Relaxed structures from a DFT study of C on Sb's site at the Ga core of the 90° Shockley partial in GaSb (F-43m)

They can include metastable forms and reference structures, such as a clean host or a free molecule. Learned potentials proposed many of the starting structures, and made any amorphous part.

The defect in the dipole's cell (CGa288Sb287, charge -1), relaxed in r2SCAN:
576
Lattice="21.2393 -21.3152 0.0118 23.7565 21.3152 -0.032 0 0 17.3492" pbc="T T T"
Sb 22.13 -18.209 0.037
Ga 24.605 -17.313 0.036
Sb 16.967 -14.651 0.028
Sb 24.486 -14.659 0.022
Ga 19.473 -13.753 0.029
Ga 26.949 -13.729 0.013
Sb 11.878 -11.113 0.032
Sb 19.437 -11.085 0.017
Sb 26.909 -11.092 0.002
Ga 14.4 -10.204 0.006
Ga 21.948 -10.208 0.011
Sb 21.979 -7.547 0.004
Ga 31.889 -6.762 0.002
Ga 24.488 -6.657 -0.002
Ga 9.309 -6.628 0.029
Ga 16.971 -6.641 0.003
Sb 39.172 -4.051 0.008
Sb 9.22 -3.958 0.037
Sb 24.604 -3.998 -0.006
Ga 4.148 -3.112 0.036
Sb 41.307 -0.466 0.025
Ga 15.618 1.305 -0.005
Sb 38.335 3.035 0.023
Sb 8.284 3.111 0.01
Sb 22.827 3.102 -0.014
Ga 33.067 3.886 0.044
Ga 25.365 4.002 -0.011
Ga 40.825 3.997 0.016
Sb 17.984 6.587 -0.015
Sb 33.093 6.584 0.014
Sb 25.493 6.66 -0.008
Ga 20.484 7.5 -0.016
Ga 28.022 7.535 -0.001
Ga 35.628 7.499 0.009
Sb 20.537 10.166 -0.008
Sb 28.061 10.203 -0.001
Ga 15.613 11.059 0.006
Ga 23.03 11.08 -0.011
Ga 30.581 11.088 0.014
Sb 15.578 13.689 0.039
Sb 23.008 13.742 -0.009
Sb 30.559 13.762 0.005
Ga 18.035 14.622 -0.008
Ga 25.503 14.641 -0.006
Sb 25.409 17.302 -0.006
Ga 20.381 18.194 0
Ga 34.367 -3.289 0.092
Sb 3.803 -0.452 0.134
Ga 1.255 0.447 0.061
Ga 38.764 0.365 0.082
Ga 8.727 0.453 0.135
Sb 34.773 -0.73 0.406
Ga 14.581 3.943 1.672
Ga 11.989 0.72 1.842
Sb 13.201 -3.886 2.033
Sb 11.973 3.314 2.017
Sb 30.631 -11.095 2.141
Ga 13.16 -6.579 2.115
Ga 15.787 -2.984 2.072
Sb 31.066 -0.508 2.115
Sb 16.197 -0.287 2.089
Ga 18.785 0.493 2.139
Ga 26.26 0.451 2.107
Sb 18.994 3.137 2.063
Sb 26.618 3.098 2.146
Ga 21.54 4.001 2.108
Sb 14.384 6.601 2.081
Ga 9.42 7.597 2.095
Ga 16.828 7.556 2.141
Sb 18.387 -18.206 2.204
Ga 20.872 -17.299 2.205
Sb 20.751 -14.642 2.193
Sb 28.196 -14.62 2.164
Ga 15.652 -13.807 2.199
Ga 23.243 -13.759 2.188
Sb 15.648 -11.113 2.184
Sb 23.198 -11.102 2.177
Ga 33.136 -10.288 2.154
Ga 10.617 -10.183 2.203
Ga 18.168 -10.205 2.189
Ga 25.687 -10.206 2.175
Sb 33.119 -7.668 2.155
Sb 25.71 -7.555 2.167
Sb 10.623 -7.483 2.195
Sb 18.205 -7.525 2.186
Ga 35.584 -6.777 2.234
Ga 20.737 -6.656 2.174
Ga 28.204 -6.676 2.156
Sb 5.458 -3.973 2.213
Sb 20.858 -3.992 2.176
Sb 28.297 -4.024 2.156
Ga 30.797 -3.167 2.161
Ga 23.389 -3.095 2.162
Ga 37.984 -3.099 2.177
Ga 7.964 -3.026 2.245
Sb 37.408 -0.521 2.172
Sb 23.706 -0.447 2.154
Ga 42.538 0.453 2.171
Sb 34.3 2.973 2.244
Sb 4.614 3.098 2.197
Ga 36.957 3.826 2.196
Ga 29.2 3.952 2.156
Ga 7.046 4.059 2.151
Sb 36.886 6.545 2.174
Sb 29.289 6.63 2.161
Sb 21.734 6.651 2.151
Ga 31.84 7.485 2.198
Ga 24.243 7.552 2.154
Sb 16.846 10.186 2.169
Sb 24.292 10.212 2.159
Sb 31.862 10.184 2.181
Ga 19.32 11.087 2.156
Ga 26.801 11.106 2.163
Sb 19.282 13.736 2.157
Sb 26.783 13.771 2.166
Ga 21.758 14.634 2.159
Ga 29.292 14.674 2.176
Sb 21.653 17.284 2.155
Ga 24.121 18.188 2.16
Sb 23.804 20.849 2.177
Sb 35.572 -4.156 2.267
Ga 5.121 0.458 2.28
Ga 33.557 0.392 2.433
Sb 7.73 -0.356 2.45
Sb 12.657 -0.447 4.106
Ga 38.871 0.414 4.176
Sb 15.412 3.169 4.158
Ga 26.964 -13.765 4.349
Sb 26.911 -11.12 4.339
Ga 14.389 -10.17 4.342
Ga 21.955 -10.212 4.346
Ga 29.392 -10.247 4.317
Sb 21.986 -7.553 4.337
Sb 29.387 -7.616 4.322
Sb 14.403 -7.471 4.319
Ga 31.888 -6.837 4.318
Ga 24.49 -6.658 4.334
Ga 16.933 -6.563 4.327
Sb 31.896 -4.223 4.311
Sb 24.605 -4.003 4.326
Sb 39.214 -4.043 4.326
Sb 17.004 -3.865 4.313
Ga 12.026 -3.061 4.266
Ga 19.594 -3.07 4.323
Ga 27.113 -3.112 4.322
Sb 27.387 -0.461 4.307
Ga 29.89 0.411 4.27
Ga 22.461 0.462 4.319
Sb 30.431 3.04 4.345
Sb 22.788 3.11 4.283
Sb 8.266 3.232 4.331
Ga 17.92 3.977 4.314
Ga 25.342 3.998 4.296
Ga 40.844 4 4.336
Ga 10.726 4.166 4.264
Sb 18.023 6.634 4.314
Sb 25.494 6.662 4.317
Sb 10.662 6.774 4.263
Ga 13.174 7.516 4.268
Ga 20.509 7.536 4.322
Ga 28.026 7.547 4.32
Ga 35.628 7.492 4.342
Sb 13.15 10.159 4.298
Sb 20.554 10.188 4.322
Sb 28.075 10.222 4.327
Ga 15.624 11.049 4.341
Ga 23.042 11.091 4.33
Ga 30.601 11.125 4.338
Sb 23.009 13.747 4.33
Sb 30.606 13.815 4.339
Ga 18.054 14.627 4.329
Ga 25.499 14.638 4.333
Sb 25.389 17.294 4.333
Ga 20.428 18.195 4.331
Sb 22.136 -18.205 4.374
Ga 24.61 -17.307 4.376
Sb 16.98 -14.652 4.361
Sb 24.488 -14.657 4.357
Ga 19.484 -13.755 4.36
Sb 11.877 -11.118 4.365
Sb 19.447 -11.091 4.351
Ga 9.372 -6.531 4.375
Sb 9.377 -3.82 4.386
Ga 34.328 -3.302 4.443
Ga 4.116 -3.12 4.37
Sb 3.784 -0.457 4.378
Sb 41.4 -0.465 4.355
Sb 19.895 -0.422 4.358
Ga 1.268 0.455 4.355
Ga 15.15 0.541 4.372
Sb 38.351 3.057 4.354
Ga 33.068 3.858 4.423
Sb 33.092 6.565 4.391
Sb 15.604 13.674 4.364
Ga 8.802 0.664 4.752
Sb 33.931 -0.701 4.879
Ga 11.04 0.664 5.843
Sb 31.262 -0.64 6.262
Sb 37.784 -0.475 6.408
Sb 11.838 3.154 6.405
Ga 14.313 4.034 6.426
Sb 18.384 -18.205 6.545
Ga 20.874 -17.304 6.55
Sb 20.75 -14.644 6.535
Sb 28.201 -14.614 6.531
Ga 15.703 -13.75 6.524
Ga 23.245 -13.763 6.53
Sb 15.671 -11.075 6.508
Sb 23.196 -11.105 6.519
Sb 30.642 -11.091 6.485
Ga 33.146 -10.282 6.483
Ga 10.615 -10.186 6.533
Ga 18.184 -10.175 6.505
Ga 25.688 -10.214 6.508
Sb 25.706 -7.563 6.504
Sb 33.13 -7.648 6.498
Sb 10.623 -7.488 6.54
Sb 18.21 -7.501 6.485
Ga 35.61 -6.789 6.543
Ga 28.202 -6.695 6.493
Ga 13.158 -6.574 6.513
Ga 20.742 -6.647 6.496
Sb 28.278 -4.052 6.492
Sb 5.422 -4.011 6.531
Sb 20.856 -3.988 6.479
Sb 13.206 -3.881 6.514
Ga 30.772 -3.227 6.455
Ga 7.91 -3.056 6.542
Ga 23.386 -3.093 6.484
Ga 37.987 -3.142 6.489
Ga 15.79 -2.991 6.54
Sb 23.7 -0.443 6.472
Ga 26.217 0.473 6.469
Ga 42.607 0.464 6.504
Sb 4.625 3.116 6.53
Sb 19.11 3.096 6.492
Sb 26.583 3.116 6.476
Ga 21.621 3.992 6.483
Ga 29.154 3.988 6.477
Ga 37.052 3.977 6.522
Ga 7.078 4.066 6.532
Sb 36.949 6.648 6.513
Sb 14.34 6.668 6.474
Sb 21.745 6.652 6.489
Sb 29.269 6.654 6.496
Ga 16.83 7.535 6.488
Ga 24.252 7.544 6.49
Ga 31.814 7.522 6.523
Ga 9.433 7.595 6.459
Sb 16.848 10.173 6.506
Sb 24.294 10.203 6.496
Sb 31.852 10.208 6.513
Ga 19.327 11.076 6.492
Ga 26.801 11.088 6.5
Sb 19.298 13.72 6.486
Sb 26.77 13.751 6.502
Ga 21.77 14.641 6.504
Ga 29.274 14.643 6.504
Sb 21.671 17.293 6.503
Ga 24.142 18.202 6.512
Sb 23.892 20.871 6.536
Sb 35.588 -4.162 6.579
Ga 4.859 0.452 6.597
Ga 18.658 0.461 6.558
Sb 34.529 3.033 6.594
Sb 7.335 -0.438 6.658
Sb 16.052 -0.329 6.702
Ga 35.324 0.46 6.797
Sb 11.047 -0.423 8.302
Ga 30.099 0.423 8.497
Sb 39.215 -4.089 8.644
Ga 27.113 -3.094 8.649
Ga 11.699 -3.019 8.583
Sb 20.007 -0.458 8.64
Sb 27.506 -0.453 8.576
Ga 38.917 0.416 8.592
Ga 22.521 0.461 8.641
Sb 30.449 3.071 8.622
Ga 10.702 4.101 8.594
Sb 10.655 6.723 8.62
Ga 13.139 7.562 8.646
Sb 13.135 10.184 8.648
Sb 22.154 -18.201 8.721
Ga 24.633 -17.305 8.717
Sb 16.975 -14.641 8.701
Sb 24.503 -14.648 8.7
Ga 19.48 -13.739 8.699
Ga 26.969 -13.721 8.692
Sb 11.875 -11.105 8.706
Sb 19.435 -11.069 8.686
Sb 26.933 -11.078 8.678
Ga 14.398 -10.201 8.681
Ga 21.949 -10.2 8.682
Ga 29.424 -10.202 8.658
Sb 29.436 -7.56 8.663
Sb 14.439 -7.52 8.657
Sb 21.976 -7.539 8.672
Ga 24.485 -6.65 8.668
Ga 31.94 -6.726 8.67
Ga 9.294 -6.633 8.708
Ga 16.972 -6.633 8.671
Sb 31.978 -4.071 8.659
Sb 9.204 -3.967 8.719
Sb 17.091 -3.969 8.656
Sb 24.598 -3.99 8.658
Ga 4.152 -3.108 8.722
Ga 19.646 -3.102 8.661
Sb 41.419 -0.461 8.67
Sb 8.289 3.108 8.687
Sb 22.842 3.107 8.658
Sb 38.355 3.052 8.689
Sb 15.515 3.254 8.674
Ga 33.069 3.886 8.701
Ga 25.371 4.004 8.66
Ga 40.851 4.01 8.686
Ga 17.992 4.068 8.661
Sb 33.091 6.586 8.679
Sb 18.067 6.697 8.665
Sb 25.491 6.662 8.666
Ga 28.019 7.534 8.673
Ga 35.622 7.511 8.673
Ga 20.55 7.575 8.662
Sb 20.572 10.221 8.668
Sb 28.058 10.2 8.675
Ga 15.621 11.047 8.677
Ga 23.062 11.108 8.668
Ga 30.576 11.084 8.687
Sb 15.593 13.679 8.705
Sb 23.025 13.761 8.674
Sb 30.548 13.756 8.681
Ga 18.06 14.589 8.652
Ga 25.517 14.652 8.676
Sb 25.415 17.308 8.681
Ga 20.414 18.187 8.668
Ga 34.48 -3.27 8.793
Sb 3.817 -0.448 8.835
Ga 8.58 0.43 8.812
Ga 1.289 0.457 8.775
Ga 14.933 0.701 8.979
Sb 35.011 -0.685 9.232
Ga 12.674 0.674 10.049
Sb 37.594 -0.652 10.617
Sb 13.225 -3.856 10.699
Sb 11.903 3.162 10.728
Sb 28.206 -14.624 10.848
Sb 23.201 -11.096 10.848
Sb 30.637 -11.1 10.825
Ga 33.146 -10.312 10.846
Ga 25.693 -10.199 10.845
Sb 33.124 -7.684 10.834
Sb 25.714 -7.547 10.835
Ga 20.735 -6.655 10.846
Ga 28.211 -6.663 10.825
Ga 13.166 -6.55 10.785
Sb 20.857 -3.993 10.844
Sb 28.303 -4.009 10.817
Ga 38.008 -3.263 10.832
Ga 30.808 -3.152 10.826
Ga 23.387 -3.091 10.83
Ga 15.848 -3.024 10.807
Sb 31.079 -0.491 10.758
Sb 23.733 -0.443 10.806
Ga 18.913 0.461 10.836
Ga 26.284 0.454 10.768
Sb 19.144 3.111 10.827
Sb 26.61 3.103 10.829
Ga 36.929 3.844 10.841
Ga 29.197 3.945 10.833
Ga 21.639 4.01 10.833
Ga 7.079 4.053 10.844
Sb 29.29 6.625 10.834
Sb 36.881 6.559 10.837
Sb 21.756 6.665 10.834
Sb 14.367 6.761 10.841
Ga 9.43 7.591 10.789
Ga 16.861 7.569 10.843
Ga 24.259 7.56 10.837
Sb 16.86 10.197 10.847
Sb 24.302 10.219 10.841
Ga 19.333 11.101 10.839
Ga 26.808 11.109 10.843
Sb 19.289 13.745 10.842
Sb 26.786 13.772 10.848
Ga 21.765 14.641 10.842
Sb 21.654 17.293 10.842
Ga 24.123 18.196 10.846
Sb 18.397 -18.197 10.879
Ga 20.886 -17.292 10.88
Sb 20.753 -14.635 10.866
Ga 15.652 -13.802 10.868
Ga 23.248 -13.753 10.862
Sb 15.647 -11.109 10.859
Ga 10.617 -10.172 10.877
Ga 18.166 -10.196 10.863
Sb 10.631 -7.472 10.868
Sb 18.201 -7.515 10.863
Ga 35.598 -6.827 10.912
Sb 5.459 -3.976 10.896
Ga 7.963 -3.028 10.936
Sb 16.423 -0.411 10.85
Ga 42.528 0.464 10.868
Sb 34.277 2.995 10.921
Sb 4.636 3.104 10.885
Ga 14.308 4.159 10.864
Ga 31.837 7.491 10.864
Sb 31.863 10.19 10.852
Ga 29.294 14.673 10.856
Sb 23.802 20.857 10.881
Sb 35.572 -4.207 10.978
Ga 5.108 0.46 10.989
Ga 33.566 0.408 11.13
Sb 7.692 -0.364 11.158
Sb 12.715 -0.365 12.58
Ga 12.08 -2.959 12.921
Ga 38.635 0.428 12.949
Sb 10.676 6.735 12.944
Sb 16.966 -14.659 13.033
Sb 24.485 -14.656 13.034
Ga 19.475 -13.761 13.032
Ga 26.963 -13.766 13.025
Sb 11.879 -11.115 13.037
Sb 19.441 -11.095 13.023
Sb 26.908 -11.12 13.012
Ga 14.388 -10.163 13.017
Ga 21.951 -10.214 13.018
Ga 29.389 -10.246 12.993
Sb 21.983 -7.554 13.009
Sb 29.381 -7.616 12.994
Sb 14.408 -7.462 12.99
Ga 31.883 -6.841 12.99
Ga 24.488 -6.656 13.003
Ga 16.946 -6.581 13.034
Ga 9.388 -6.511 13.046
Sb 31.882 -4.226 12.979
Sb 39.195 -4.058 13.047
Sb 24.604 -4 12.993
Sb 17.032 -3.894 13.04
Ga 19.621 -3.082 13.013
Ga 27.112 -3.105 12.987
Sb 27.4 -0.455 12.978
Sb 41.225 -0.466 12.964
Sb 20.03 -0.443 13.033
Ga 29.923 0.39 12.964
Ga 15.202 0.505 12.98
Ga 22.558 0.462 13.007
Sb 30.43 3.033 13.024
Sb 22.811 3.115 13.026
Sb 38.311 3.084 13.004
Ga 17.925 3.981 12.991
Ga 25.358 4 13.006
Ga 40.836 3.992 13.004
Ga 10.774 4.114 12.963
Sb 18.031 6.639 13.013
Sb 25.505 6.664 13.001
Ga 13.167 7.531 13.048
Ga 20.514 7.543 13.001
Ga 28.035 7.548 12.998
Ga 35.626 7.495 13.016
Sb 13.141 10.167 13.029
Sb 20.555 10.196 13.006
Sb 28.084 10.224 13.005
Ga 15.624 11.033 13.024
Ga 23.044 11.095 13.009
Ga 30.609 11.131 13.014
Sb 23.008 13.752 13.013
Sb 30.621 13.822 13.014
Ga 18.046 14.61 13.02
Ga 25.499 14.641 13.013
Sb 25.388 17.298 13.016
Ga 20.397 18.197 13.006
Sb 22.137 -18.205 13.053
Ga 24.612 -17.307 13.051
Sb 9.422 -3.798 13.053
Ga 34.311 -3.298 13.128
Ga 4.118 -3.119 13.051
Sb 3.787 -0.456 13.093
Ga 1.258 0.454 13.067
Sb 8.289 3.235 13.051
Sb 15.428 3.156 13.088
Ga 33.049 3.886 13.102
Sb 33.086 6.584 13.061
Sb 15.6 13.654 13.055
Ga 8.821 0.662 13.425
Sb 33.824 -0.706 13.529
Ga 11.134 0.762 14.369
Sb 31.238 -0.671 14.996
Ga 30.744 -3.258 15.132
Sb 11.983 3.179 15.127
Ga 9.433 7.58 15.123
Sb 18.356 -18.21 15.217
Ga 20.855 -17.313 15.217
Sb 20.735 -14.653 15.207
Sb 28.197 -14.614 15.209
Ga 15.698 -13.754 15.202
Ga 23.231 -13.77 15.202
Sb 15.67 -11.077 15.18
Sb 23.186 -11.112 15.191
Sb 30.632 -11.104 15.157
Ga 33.125 -10.261 15.181
Ga 10.623 -10.182 15.208
Ga 18.187 -10.191 15.19
Ga 25.676 -10.219 15.178
Sb 25.694 -7.57 15.174
Sb 33.106 -7.641 15.184
Sb 10.637 -7.479 15.21
Sb 18.221 -7.522 15.178
Ga 35.591 -6.799 15.222
Ga 20.749 -6.655 15.178
Ga 28.189 -6.703 15.165
Ga 13.169 -6.553 15.18
Sb 28.252 -4.06 15.162
Sb 5.437 -4.009 15.204
Sb 20.874 -3.996 15.167
Sb 13.21 -3.851 15.181
Ga 7.936 -3.068 15.2
Ga 23.405 -3.098 15.166
Ga 37.931 -3.141 15.197
Sb 23.734 -0.451 15.179
Sb 37.62 -0.483 15.19
Ga 42.448 0.442 15.173
Ga 18.792 0.491 15.179
Ga 26.249 0.463 15.163
Sb 4.616 3.112 15.21
Sb 19.006 3.135 15.238
Sb 26.604 3.11 15.171
Ga 21.554 3.998 15.202
Ga 29.167 3.986 15.163
Ga 37.031 3.97 15.214
Ga 7.059 4.068 15.212
Sb 14.371 6.556 15.213
Sb 21.741 6.65 15.169
Sb 36.946 6.643 15.185
Sb 29.277 6.654 15.175
Ga 16.81 7.54 15.183
Ga 24.252 7.542 15.17
Ga 31.819 7.528 15.206
Sb 16.843 10.173 15.19
Sb 24.293 10.201 15.173
Sb 31.858 10.213 15.191
Ga 19.319 11.076 15.176
Ga 26.802 11.089 15.175
Sb 19.283 13.725 15.184
Sb 26.775 13.752 15.176
Ga 21.752 14.648 15.179
Ga 29.282 14.645 15.176
Sb 21.646 17.305 15.183
Ga 24.119 18.205 15.183
Sb 23.782 20.867 15.19
Sb 35.543 -4.181 15.264
Ga 15.798 -2.984 15.259
Sb 16.2 -0.288 15.276
Ga 4.919 0.456 15.291
Sb 34.498 3.064 15.261
Sb 7.421 -0.442 15.365
Ga 35.12 0.469 15.469
Ga 14.573 3.878 15.566
Sb 11.304 -0.382 16.928
Ga 30.092 0.424 17.212
Ga 10.68 4.108 17.216
Ga 29.397 -10.228 17.325
Sb 29.398 -7.595 17.335
Sb 14.437 -7.519 17.327
Sb 31.902 -4.135 17.334
Sb 17.106 -3.968 17.344
Ga 19.662 -3.093 17.341
Ga 27.117 -3.101 17.336
Ga 11.723 -3.022 17.277
Sb 27.51 -0.461 17.283
Sb 19.989 -0.447 17.338
Ga 22.513 0.455 17.334
Sb 30.456 3.072 17.309
C 15.515 3.284 17.31
Ga 17.476 3.935 17.316
Sb 10.668 6.733 17.286
Ga 13.161 7.567 17.312
Sb 13.131 10.187 17.324
